Computed values

RbLaZr7O16 [R3] by r2SCAN -> volume 12.9 Å³/atom